Simulation summary

Nb2SSeTe2 (space group P3m1) (P3m1 order with 10% unlike pairs) was studied in rVV10, where its volume equals 24.8 Å³ per atom.

CoLu₃O (space group R3̄c, no. 167) was studied in PET-OMat-S (machine-learned potential), where its volume equals 18.6 Å³ per atom.

Within PET-OMAD-S (machine-learned potential), BaAl4 (space group I4/mmm) (-1.5% biaxial strain in the (001) plane) is found to have a volume of 22.5 Å³ per atom.

Cs₂F₆GaK (space group Fm3̄m, no. 225) (+1% axial strain in the [001] direction) was studied in DFT-PBEsol, where its volume equals 18.0 Å³ per atom.

In2Al3AsP4 (space group R3m) (+1.6% biaxial strain in the (0001) plane) was studied in DFT-r2SCAN, where its volume equals 23.5 Å³ per atom.

Within r²SCAN+D3(BJ), C₂H₆Se₆ (space group P2₁/c, no. 14) (at 2 GPa) is found to have a volume of 15.9 Å³ per atom.

Within CHGNet 0.3.0 (machine-learned potential), GeOs₄P₃Sr₂ (space group Amm2, no. 38) (at 12 GPa) is found to have a volume of 16.3 Å³ per atom.

Within DFT-r2SCAN, Al₈AsN₂P₄Sb (space group Amm2, no. 38) is found to have a volume of 18.5 Å³ per atom.

Within DFT-HSE06, L12 Cu₃Pt is found to have a volume of 12.8 Å³ per atom.

BGa₄NP₄ (space group R3m, no. 160) was studied in DFT-r2SCAN, where its volume equals 16.7 Å³ per atom.

Within MACE-MPA-0 (machine-learned potential), AlCoPtZr (space group F4̄3m, no. 216) is found to have a volume of 15.5 Å³ per atom.

Within r²SCAN+rVV10, GeSb₄Se₇ (space group P3̄m1, no. 164) is found to have a volume of 26.3 Å³ per atom.